Computed values

Task: estimate the PBE0-D3(BJ)//ωB97X-D3(BJ) result for the gas-phase dissociative ionization e⁻ + Nb(NEt2) → Nb + NEt2⁺ (rearranged) + 2 e⁻ (remark: not checked against measurements).
Answer: minimum energy thermochemically required for the reaction at 0 K 8.49 eV

Q: What does r2SCAN give for AlN (wurtzite), La content 16.7% of all cation sites, La in alternate (0001) layers only (unstrained Al₄₀La₈N₄₈ supercell) (remark: not checked against measurements)?
A: The a is 3.248 angstrom and the lattice constant c is 5.235 angstrom.

Task: estimate the r2SCAN-D4//ωB97X-D3(BJ) result for the gas-phase oxidative-addition pathway from W(CO)₅ + CH₄ to WH(CH₃)(CO)₅ (remark: the same calculation in ωB97M-V missed its lab check on transition metals' reaction enthalpies).
Answer: ΔH_rxn at 298 K 60.4 kJ mol⁻¹

Task: estimate the scalar-relativistic ωB97M-V result for an isolated pair of neutral He and Hg atoms (lowest electronic state found, classical scattering by the repulsive part of the potential, by centre-of-mass energy) (remark: not checked against measurements).
Answer: σ_MT(E = 100 eV) 1.86 Å², σ_MT(E = 300 eV) 0.960 Å², σ_MT(E = 1000 eV) 0.416 Å² and σ_MT(E = 3000 eV) 0.166 Å²

Q: What does ωB97M-V//ωB97X-D3(BJ) give for gaseous HC3N (name: cyanoacetylene) (remark: not checked against measurements; unsure, as CCSD(T) disagrees)?
A: The first VDE of the corresponding monoanion is 1.28 eV.

Task: estimate the HISS result for a silicon monovacancy near the interface of Si₄O₅N₂ with the (001) face of silicon (4-fold Si-coordinated site in Si, 3.3 Å away from interface 2, E_F = E_V(Si), μ from elemental Si) (remark: one site in one model; includes a wider rearrangement of the stack; not converged with the cell's size; not checked against measurements).
Answer: E^f (q = +2) 2.86 eV

Q: What does ωB97X-D3(BJ) give for gaseous TiF⁻ (triplet, anion of: titanium monofluoride)?
A: The Hirshfeld charge on Ti is -0.61 e, the Hirshfeld charge on F is -0.39 e, the Hirshfeld spin on Ti is 1.98 and the Hirshfeld spin on F is 0.02.

Q: What does r2SCAN+rVV10 give for one Cr atom on free-standing monolayer 1H-WS2 with two neighbouring S vacancies in the upper face (remark: not checked against measurements; assumes that the spin changes freely)?
A: The crossing barrier from the upper face to the lower face, with the landed adatom as initial state is 3.68 eV and the crossing barrier from the lower face to the upper face, with the landed adatom as initial state is 2.46 eV.

Q: What does r2SCAN with semicore states give for an O atom (bonded to 2 In, 1 Ga and 1 Zn at 1.99 to 2.29 Å) in amorphous In-Ga-Zn oxide (In:Ga:Zn = 2:1:1) (defect-free, quenched sample 2) (remark: such values missed their lab check; a learned potential made the glass)?
A: The ¹⁷O quadrupole coupling C_Q (eQV_zz/h) is 2.58 MHz.

Task: estimate the r2SCAN+rVV10 result for the removal of one surface atom as H2O(g) on initially bare α-MoO3(010), after adsorbing 1.5 HF per nm² (1.29 nm² cell) (remark: not checked against measurements; an upper bound; the slab may be too thin).
Answer: energy cost of removal at the easiest site found, with any ligands abstracted from the surface 1.56 eV

Task: estimate the PBEsol result for randomly placed Y vacancies in YSi (Cmcm) (6.2 defects per 100 lattice sites, i.e. 12% of the Y sublattice).
Answer: shortest Y–Y distance 3.45 angstrom, shortest Y–Si distance 2.84 angstrom and shortest Si–Si distance 2.34 angstrom

Q: What does r2SCAN give for ZrO₂ (polar orthorhombic, No. 29) doped with La and Nb on 6.25% and 6.25% of the cation sites respectively (Zr₂₈La₂Nb₂O₆₄ SQS (one configuration), (001) film, in-plane strain +2% biaxial, single domain, long axis labelled 1, polarization axis labelled 3 with its sense taken from the fluorite parent) (remark: not checked against measurements)?
A: The elastic constant C44 is 66 GPa, the elastic constant C55 is 28 GPa and the elastic constant C66 is 71 GPa.

Task: estimate the rev-vdW-DF2//r2SCAN+rVV10 result for the etch step (*N)2(*NH)Si(OH) + HCOOH(g) → (*N)(*NH)Si(OCHO)(OH) + *NH (HCOOH breaking the Si-N back bond (to *N)) on β-phase Si₃N₄ (0001) surface functionalized with NH₂ at 6.0 groups/nm² and NH at 6.0 groups/nm² (simulation box with 1.50 nm² in-plane area) (remark: r2SCAN+rVV10 missed its lab check on barriers; a higher saddle may lie on the way).
Answer: E_a (from the adsorbed state) 1.73 eV, energy of the transition state with respect to the infinitely separated reactants 1.07 eV, reverse activation barrier measured from an intermediate state 0.16 eV and overall reaction barrier, taken as the greatest climb from any state to one after it 1.86 eV

Q: What does r2SCAN-D4//ωB97X-D3(BJ) give for gaseous GeMe3(dmae) (name: (2-dimethylaminoethoxy)trimethylgermane) (remark: not checked against measurements)?
A: The vertical ionization energy is 7.71 eV and the adiabatic ionization energy (AIE) is 6.89 eV.

Task: estimate the RPBE//r2SCAN+rVV10 result for the reaction Sr* + 2 F* + Al(CH3)3(g) → Sr vacancy + SrF(CH3)(g) + AlF(CH3)2(g) at a top Sr atom (originally bonded to 7 F) on SrF₂ (111) (periodic surface cell, 1.29 nm² in area) (remark: r2SCAN+rVV10 missed its lab check on which materials etch).
Answer: energy of the overall reaction per atom removed 5.65 eV

Task: estimate the PBE0-D3(BJ)//ωB97X-D3(BJ) result for the gas-phase ligand-exchange reaction Al(CH₃)₂Cl + BH₃ → AlH(CH₃)₂ + BH₂Cl (remark: not checked against measurements).
Answer: ΔH_rxn at 298 K 69.8 kJ mol⁻¹